cubic In<sub>3</sub>MgO (Pm-3m) was studied in TM, where its formation energy equals -0.24 eV per atom.
tetragonal RhTi<sub>5</sub> (P4/mmm) was studied in r²SCAN, where its formation energy equals -0.29 eV per atom.
CsRbWF6 (P3m1) was studied in GGA-PBEsol, where its formation energy equals -2.57 eV per atom.
orthorhombic Al<sub>2</sub>B<sub>3</sub>As<sub>3</sub>Sb<sub>2</sub> (Imm2) was studied in DFT-LDA, where its formation energy equals 0.17 eV per atom.
orthorhombic VNb<sub>4</sub>N<sub>5</sub> (Amm2) was studied in r²SCAN, where its formation energy equals -1.30 eV per atom.
HgCd2STe2 (Cm) was studied in GGA-PBEsol, where its formation energy equals -0.34 eV per atom.
monoclinic Pb<sub>2</sub>SnBa<sub>6</sub>Ge<sub>3</sub> (C2) was studied in GGA-PBEsol, where its formation energy equals -0.64 eV per atom.
Within HSE, hexagonal MoSnS<sub>2</sub>Se<sub>2</sub> (P-6m2) (remark: doubtful: it includes the strain energy of another functional's geometry) is found to have a formation energy of -0.37 eV per atom.
Within GGA-PBEsol, rhombohedral Cu<sub>2</sub>PdSr (R-3m) is found to have a formation energy of -0.21 eV per atom.
Within MACE-MPA-0 (machine-learned potential), orthorhombic Al<sub>5</sub>P<sub>3</sub>Se<sub>3</sub> (Pmm2) is found to have a formation energy of -0.72 eV per atom.
Within mBEEF, Ca4SeTe3 (Cmmm) is found to have a formation energy of -1.91 eV per atom.
cubic Cu<sub>4</sub>PtTi (F-43m) was studied in PET-MAD-S 1.6 (machine-learned potential), where its formation energy equals -0.31 eV per atom.
Within DFT-LDA, tetragonal Ga<sub>5</sub>CoLa (P4/mmm) is found to have a formation energy of -0.47 eV per atom.
monoclinic NbAl<sub>2</sub>KO<sub>6</sub> (C2/m) was studied in r²SCAN, where its formation energy equals -2.81 eV per atom.
Within r2SCAN+SOC, monoclinic Ca<sub>4</sub>Zn<sub>2</sub>SbAsBi<sub>2</sub> (Cm) (remark: doubtful: it includes the strain energy of another functional's geometry) is found to have a formation energy of -0.90 eV per atom.
LiCaZn4Ga2Al2 (C222) was studied in optPBE-vdW, where its formation energy equals -0.20 eV per atom.
triclinic SnKSe<sub>3</sub> (P-1) was studied in r2SCAN+D3(BJ), where its formation energy equals -0.76 eV per atom.
tetragonal ZnNiPtAl (I-4m2) was studied in HSE (remark: doubtful: it includes the strain energy of another functional's geometry), where its formation energy equals -0.74 eV per atom.
Within HSE, tetragonal AlPt<sub>2</sub>ZrCa (I-4m2) (remark: doubtful: it includes the strain energy of another functional's geometry) is found to have a formation energy of -1.02 eV per atom.
Within PET-MAD-S 1.6 (machine-learned potential), monoclinic Cu<sub>3</sub>K<sub>2</sub>RbCl<sub>6</sub> (C2/m) is found to have a formation energy of -1.37 eV per atom.
Within HSE, rhombohedral B<sub>5</sub>P<sub>3</sub>AsSb (R3m) (remark: doubtful: it includes the strain energy of another functional's geometry) is found to have a formation energy of -0.15 eV per atom.
tetragonal Al<sub>4</sub>AsSe<sub>3</sub> (I4/mmm) was studied in GGA-PBEsol, where its formation energy equals -0.45 eV per atom.
hexagonal CdCsP (P-6m2) was studied in GGA-PBEsol, where its formation energy equals -0.33 eV per atom.
NaAlSe2 (R-3m) was studied in r²SCAN, where its formation energy equals -1.18 eV per atom.
Within BEEF-vdW, rhombohedral SnCaSe<sub>2</sub> (R-3m) is found to have a formation energy of -1.23 eV per atom.
MgZr2Ge (P4/mmm) was studied in MS2, where its formation energy equals -0.34 eV per atom.
Within DFT-LDA, rhombohedral InHf<sub>2</sub>C (R3m) (remark: doubtful: it includes the strain energy of another functional's geometry) is found to have a formation energy of -0.76 eV per atom.
orthorhombic Sc<sub>2</sub>OS<sub>2</sub> (Cmc2<sub>1</sub>) was studied in MACE-MPA-0+D3(BJ) (machine-learned potential), where its formation energy equals -2.57 eV per atom.
Within PET-MAD-S 1.6 (machine-learned potential), trigonal Al<sub>2</sub>V<sub>3</sub>Ti<sub>3</sub>C<sub>4</sub> (P-3m1) is found to have a formation energy of -0.76 eV per atom.
Within HSE, trigonal ZrCuSe<sub>2</sub> (P-3m1) is found to have a formation energy of -1.01 eV per atom.
tetragonal AlInCuLiTe<sub>4</sub> (I-4) was studied in HSE, where its formation energy equals -0.64 eV per atom.
orthorhombic In<sub>2</sub>BaTe<sub>4</sub> (Cccm) was studied in PET-OMAD-S (machine-learned potential), where its formation energy equals -0.75 eV per atom.